Computed values

Formula & Space group & System & lab value & Theory & Remark & Result \\
\hline
KAlSiO4 & I-4, #82 & +3.6% (110) biaxial strain & - & r2SCAN & - & theoretical band gap 5.01 eV \\
Sr2Ca2Sb2S & I4/mmm & - & - & r2SCAN-L & - & energy of formation -1.51 eV per atom \\
AuSnSb & F-43m, #216 & - & - & r2SCAN & - & volume 26.1 Å³ per atom \\
SrPdP & I4_1md, #109 & uniaxial [100] strain of -1% & - & r2SCAN & - & lowest optical phonon at the zone centre (negative if imaginary) 101.5 cm⁻¹ \\
Sr2MnPbTe4 & P2/m, #10 & - & - & r2SCAN & without LO-TO splitting & top optical phonon 145 cm⁻¹ \\
Nb2CdC & P6_3/mmc, #194 & - & - & r2SCAN & - & resistivity at 300 K 50.3 μΩ cm \\
cesium hexafluorobromate & R-3m, #166 & - & - & PBEsol & - & theoretical band gap 3.93 eV \\
Pd4Te & P-42_1c, #114 & - & Pd4Te (primitive cubic): density = 11.4 g/cm³ (pycnometry) & r2SCAN & - & density 10.71 g/cm³; mean distance to the nearest neighbour 2.596 Å; lattice constant a 5.453 Å; lattice constant c 5.773 Å; mean distance from Te to its 8 nearest neighbours 2.600 Å \\
LiNbO3-type MgTiO3 & R3c & -0.5% uniaxial strain along [0001] & - & rigid-ion Morse (force field) & - & energy relative to the unstrained cell 0.209 meV/atom; uniaxial stress, positive in tension -1.354 GPa \\
RuAu3 & Cmmm, #65 & lattice fixed to that of RuRh3 & - & HSE06 & - & lowest optical phonon at the zone centre (negative if imaginary) 96.71 cm⁻¹ \\
B2 TiCo & Pm-3m & - & - & LDA & - & net moment 0.06 μB per atom \\
Cr3Si-type Nb3Si & - & +3% biaxial strain in (001), no Poisson relaxation & - & rev-vdW-DF2 & - & density of states within about 0.2 eV of the Fermi level 1.362 states/eV per atom \\
IrGe2 & Pnnm & - & - & HSE12s & - & density of states within about 0.2 eV of the Fermi level 0.289 states/eV per atom \\
CsKLi2ZrSe4 & P2, #3 & - & - & r2SCAN+D3(BJ)-ATM & - & hole mass (harmonic mean over directions) 1.058 m_e \\
Na2YAuI5Br & P1, #1 & - & - & PET-OMat-S (machine-learned potential) & - & energy of formation -1.25 eV per atom \\
YRuIn5 & P4/mmm, #123 & - & - & PBEsol & - & volume 22.3 Å³ per atom \\